Calculated properties

r²SCAN+rVV10 gives the (010) surface of monoclinic PbZrO4 in P2/c, no. 13 a surface energy σ of 1.20 J m-2.
r²SCAN+rVV10 gives the (0001) surface of GeSb4S7 in P-3m1 a surface energy σ of 0.15 J m-2.
GGA-PBEsol gives the (201) surface of orthorhombic CeCu4Al in Cmmm, no. 65 a surface energy σ of 1.63 J m-2.
r²SCAN+rVV10 gives the (001) surface of monoclinic CdC4HO4N3·2H2O in P21/c, no. 14 a surface energy σ of 0.42 J m-2.
r²SCAN+rVV10 predicts that the (01-12) surface of Cs4SrSn3Se9 in R3 (remark: perhaps lowered by a distortion) has a surface energy σ of 0.47 J m-2.
r²SCAN+rVV10 predicts that the (100) surface of cubic ScZr3N4 in Pm-3m, no. 221 has a surface energy σ of 1.82 J m-2.
LDA gives the (210) surface of orthorhombic NbPdSi in Pnma, no. 62 a surface energy σ of 2.23 J m-2.
RPBE predicts that the (121) surface of PdSnSe2 in Pmn21 has a surface energy σ of 0.22 J m-2.
r²SCAN predicts that the (102) surface of tetragonal La3Ta2N6 in I4/mmm, no. 139 has a surface energy σ of 1.45 J m-2.
r²SCAN gives the (101) surface of orthorhombic HfTa3Si2 in Fmm2, no. 42 a surface energy σ of 2.61 J m-2.
r²SCAN predicts that the (311) surface of orthorhombic SrLaAl3O7 in Cmm2, no. 35 has a surface energy σ of 1.43 J m-2.
r²SCAN gives the (130) surface of orthorhombic Gd2(CN2)NI in Cmmm, no. 65 a surface energy σ of 0.78 J m-2.